First-principles data

a-InGaZnO4, O atom (bonded to 1 In and 2 Ga; 3.42 Å from the defect) at an O vacancy (charge +2; the missing O was bonded to 1 In, 2 Ga and 1 Zn; nearest metals Ga at 2.2 Å, Ga at 2.2 Å, In at 2.3 Å, Zn at 2.7 Å and In at 3.3 Å) | DFT (r2SCAN) (remark: such values missed their lab check; a learned potential made the glass) | C_Q (e²qQ/h) of ¹⁷O: 6.14 MHz | EFG tensor asymmetry: 0.55